Calculated properties

When interstitial H in KAuS5 (Ibam) is calculated with r2SCAN with HSE06 band edges, the unpaired electrons (charge +1) is 0.00, the unpaired electrons (charge 0) is 1 and the unpaired electrons (charge -1) is 0.00.